We ran r²SCAN on P-for-Mo substitution at the CSL interface of tetragonal MoSi2(110) and TiN(111) (N-terminated) (one solute atom per 0.71 nm², matched at 4:9 surface cells, rotated by 0.1°, TiN strained by 0.9% and 0.6%) (remark: not checked against measurements; an idealized interface, with no sites tried inside the TiN; the fracture surfaces are metastable) and found that its free-surface segregation energy from a substitutional site in bulk MoSi2 (negative if bound) (solute on the MoSi2 fracture surface) is -8.30 eV.

We ran r²SCAN on Al substituting for Mo at the tetragonal MoSi2(110)/Ta-terminated WC-type TaN(0001) coincidence interface (one solute atom per 0.71 nm², matched at 4:9 surface cells, rotated by 0.1°, TaN strained by 2.8% and 2.5%) (remark: not checked against measurements; an idealized interface, with no sites tried inside the TaN; the host has moments that may be an artifact; the conductor would break within itself first) and found that its free-surface segregation energy from a substitutional site in bulk MoSi2 (negative if bound) (solute on the MoSi2 fracture surface) is -3.12 eV.

We ran r²SCAN on substitutional Co on a Si site at the tetragonal MoSi2(110)/β-Si3N4(0001) coincidence interface (one solute atom per 0.53 nm², matched at 3:1 surface cells, rotated by 29.9°, Si3N4 strained by 3.1% and 2.8%) (remark: not checked against measurements; an idealized interface, with no sites tried inside the Si3N4; the fracture surfaces are metastable; includes a transfer of charge that parted faces wouldn't have) and found that its free-surface segregation energy from a substitutional site in bulk MoSi2 (negative if bound) (solute on the Si3N4 fracture surface) is -0.44 eV.